First-principles data

Within r2SCAN+U, ZnMn₂F₆ (space group P4₂/mnm) (at 300 kelvin) is found to have a median mean free path Λ of thermal energy carriers of 13 nm, a median group velocity vg of the heat carriers of 2.6 km/s and a median heat-carrier lifetime of 4.3 ps. TiAs₂O₇ (space group C2/c) (at 600 kelvin) was studied in r²SCAN, where its median mean free path Λ of thermal energy carriers equals 16 nm, its median group velocity vg of the heat carriers equals 3.0 km/s and its median heat-carrier lifetime equals 4.6 ps. AgCoIrF₆ (space group P-31c) (at 300 kelvin) was studied in r2SCAN+U, where its median mean free path Λ of thermal energy carriers equals 8.7 nm, its median group velocity vg of the heat carriers equals 1.6 km/s and its median heat-carrier lifetime equals 5.1 ps. α-Hg₃S₂Cl₂ (at 300 kelvin) was studied in r2SCAN+rVV10, where its median mean free path Λ of thermal energy carriers equals 29 nm, its median group velocity vg of the heat carriers equals 1.1 km/s and its median heat-carrier lifetime equals 25 ps. GePN₃ (space group P2₁) (at 300 kelvin) was studied in r²SCAN, where its median mean free path Λ of thermal energy carriers equals 380 nm, its median group velocity vg of the heat carriers equals 4.7 km/s and its median heat-carrier lifetime equals 69 ps. Within r²SCAN, Cu₂ZnSiTeS₃ (space group Cm) (at 600 kelvin) is found to have a median mean free path Λ of thermal energy carriers of 61 nm, a median group velocity vg of the heat carriers of 2.7 km/s and a median heat-carrier lifetime of 22 ps. LaCuO3 (space group R-3c) (at 600 K) was studied in r²SCAN, where its median mean free path Λ of thermal energy carriers equals 0.98 nm, its median group velocity vg of the heat carriers equals 2.7 km/s and its median heat-carrier lifetime equals 0.49 ps. LT-TiPtGe (at 600 kelvin) was studied in r²SCAN, where its median mean free path Λ of thermal energy carriers equals 76 nm, its median group velocity vg of the heat carriers equals 2.5 km/s and its median heat-carrier lifetime equals 20 ps. sulvanite Cu₃NbS₄ (space group P-43m) (at 300 kelvin) was studied in r²SCAN, where its median mean free path Λ of thermal energy carriers equals 52 nm, its median group velocity vg of the heat carriers equals 2.2 km/s and its median heat-carrier lifetime equals 19 ps. K₄PtAs₂ (space group R-3m) (at 300 kelvin) was studied in r2SCAN+rVV10, where its median mean free path Λ of thermal energy carriers equals 16 nm, its median group velocity vg of the heat carriers equals 1.6 km/s and its median heat-carrier lifetime equals 8.7 ps. K₂ThSeS₂ (space group C2/m) (at 300 kelvin) was studied in r2SCAN+rVV10, where its median mean free path Λ of thermal energy carriers equals 21 nm, its median group velocity vg of the heat carriers equals 1.9 km/s and its median heat-carrier lifetime equals 10 ps. CaCrF4 (space group I4/mcm) (at 600 K) was studied in r2SCAN+U, where its median mean free path Λ of thermal energy carriers equals 11 nm, its median group velocity vg of the heat carriers equals 3.0 km/s and its median heat-carrier lifetime equals 2.7 ps. Within r²SCAN, ZnAl₂S₄ (space group I-4) (at 300 kelvin) is found to have a median mean free path Λ of thermal energy carriers of 180 nm, a median group velocity vg of the heat carriers of 3.3 km/s and a median heat-carrier lifetime of 45 ps. YSc(AsO₄)₂ (space group I-4m2) (at 600 kelvin) was studied in r²SCAN, where its median mean free path Λ of thermal energy carriers equals 12 nm, its median group velocity vg of the heat carriers equals 3.5 km/s and its median heat-carrier lifetime equals 3.0 ps. Within r2SCAN+rVV10, Cu₂HgSiTe₂Se₂ (space group Fmm2) (at 300 kelvin) is found to have a median mean free path Λ of thermal energy carriers of 10 nm, a median group velocity vg of the heat carriers of 1.5 km/s and a median heat-carrier lifetime of 7.4 ps. Within r2SCAN+U, Mg₁₄ZnMnO₁₆ (space group Pmmm) (at 300 kelvin) is found to have a median mean free path Λ of thermal energy carriers of 220 nm, a median group velocity vg of the heat carriers of 5.8 km/s and a median heat-carrier lifetime of 42 ps. Within r²SCAN, Ba₂Bi₂O₇ (space group Imma) (at 300 kelvin) is found to have a median mean free path Λ of thermal energy carriers of 38 nm, a median group velocity vg of the heat carriers of 2.4 km/s and a median heat-carrier lifetime of 13 ps. Within r2SCAN+rVV10, BaMnSe₂ (space group P2₁/c) (at 300 kelvin) is found to have a median mean free path Λ of thermal energy carriers of 25 nm, a median group velocity vg of the heat carriers of 1.7 km/s and a median heat-carrier lifetime of 13 ps. Within r²SCAN, Gd₂HfO₅ (space group Pnma) (at 300 kelvin) is found to have a median mean free path Λ of thermal energy carriers of 69 nm, a median group velocity vg of the heat carriers of 2.6 km/s and a median heat-carrier lifetime of 26 ps. Within r²SCAN, half-Heusler TiCoAs (at 300 kelvin) is found to have a median mean free path Λ of thermal energy carriers of 52 nm, a median group velocity vg of the heat carriers of 3.4 km/s and a median heat-carrier lifetime of 15 ps. Within r²SCAN, xenotime-type ScPO₄ (at 300 kelvin) is found to have a median mean free path Λ of thermal energy carriers of 29 nm, a median group velocity vg of the heat carriers of 4.5 km/s and a median heat-carrier lifetime of 5.8 ps. Within r²SCAN, LiNbO2 (space group P63/mmc) (at 300 K) is found to have a median mean free path Λ of thermal energy carriers of 22 nm, a median group velocity vg of the heat carriers of 4.4 km/s and a median heat-carrier lifetime of 5.0 ps. CuTa₂O₆ (space group P-1) (at 300 kelvin) was studied in r²SCAN, where its median mean free path Λ of thermal energy carriers equals 41 nm, its median group velocity vg of the heat carriers equals 2.6 km/s and its median heat-carrier lifetime equals 15 ps. Within r²SCAN, CuCrGeS₄ (space group Imma) (at 600 kelvin) is found to have a median mean free path Λ of thermal energy carriers of 64 nm, a median group velocity vg of the heat carriers of 3.2 km/s and a median heat-carrier lifetime of 14 ps.